DFT results

compound & space group & method & remark & result \\
\hline
Hf₄InC₃ & P6₃/mmc & r2SCAN & - & interband ε2 (0.5 eV) 34; interband ε2 (0.75 eV) 28; interband ε2 (1 eV) 20; interband ε2 (1.25 eV) 17; interband ε2 (1.5 eV) 19; interband ε2 (2 eV) 21 \\
BiSbP & P1̄ & r2SCAN+rVV10 & - & states at Fermi level with spin-orbit coupling 0.13 per eV per atom \\
silver hexachloroplatinate(IV) (Ag₂PtCl₆) & R3̄ & r2SCAN + SOC & - & r2SCAN gap with the coupling 1.69 eV \\
Ca₂Pt₄Ge₃ & Cmce & r2SCAN & - & width of hyperbolic range 0.00 eV; mean interband ε2 from 800 to 2500 nm 40 \\
Ni₃TiTe₄ & P4̄3m & r2SCAN & metallic, and in good metals electrons carry most of the heat & bulk over shear modulus 2.46; longitudinal sound speed 3.14 km/s; transverse sound speed 1.61 km/s; mean sound speed 1.80 km/s; Debye temperature 188 K; minimum lattice thermal conductivity 0.43 W/(m K) \\
RbSeS2 & P1 & r2SCAN+rVV10 shifted to the HSE06 gap & - & refractive index at 589 nm (at 39° from c) 2.15; refractive index at 589 nm (at 23° from b) 2.93; refractive index at 589 nm (at 51° from a) 4.49 \\
YbHfRh₂ & P4/mmm & r2SCAN & - & plasma frequency 3.77 eV; rms Fermi velocity 2.56 ×10⁵ m/s; resistivity times mean free path 14.9 ×10⁻¹⁶ Ω m²; lowest plasma frequency 3.52 eV; highest plasma frequency 4.24 eV; resistivity times mean free path along best axis 12.7 ×10⁻¹⁶ Ω m² \\
LuMnF₆ & I4/mmm & r2SCAN+U & - & distance to the next valence band of its spin 1.64 eV \\
Ti₂Pt₈Si & Immm & r2SCAN & - & absorption of a small sphere in water (400 to 700 nm) 8.3 μm²/μm³; absorption of a small sphere in water (700 to 1350 nm) 2.7 μm²/μm³ \\
La₄AgC & C2/c & r2SCAN & - & electrons per atom (filled shells, La 5d) 2.2; band centre from the Fermi level (filled shells, La 5d) -1.34 eV; electrons per atom (filled shells, La 4f) 0.1; band centre from the Fermi level (filled shells, La 4f) -1.35 eV; electrons per atom (filled shells, Ag 4d) 9.7; band centre from the Fermi level (filled shells, Ag 4d) -5.11 eV \\
Lu3Ru2Pd & P4/mmm & r2SCAN & - & electrons per atom (filled shells, Lu 5d) 2.1; band centre from the Fermi level (filled shells, Lu 5d) -2.13 eV; electrons per atom (filled shells, Lu 4f) 14; band centre from the Fermi level (filled shells, Lu 4f) -4.00 eV; electrons per atom (filled shells, Ru 4d) 7.5; band centre from the Fermi level (filled shells, Ru 4d) -1.59 eV \\
FrPt₂Se₃ & R3̄m & HSE06 & - & calculated least direct gap 1.78 eV; calculated band gap with spin-orbit coupling 1.60 eV; calculated least direct gap with spin-orbit coupling 1.60 eV \\
TiMnGa2 & P4/mmm & r2SCAN & - & net magnetic moment 0.83 μB/atom \\
Fr₂AmF₇ & C2/c & r2SCAN & - & energy above hull 13 meV/atom; density 7.27 g/cm³; formation energy with spin-orbit coupling -3.147 eV/atom \\
Mg5Pd4Cu & P4/mmm & r2SCAN & - & electrons per atom (filled shells, Pd 4d) 9.7; band centre from the Fermi level (filled shells, Pd 4d) -3.26 eV; electrons per atom (filled shells, Cu 3d) 9.9; band centre from the Fermi level (filled shells, Cu 3d) -3.06 eV \\
RbUTeSe & R3m & HSE06 & - & calculated least direct gap 1.08 eV \\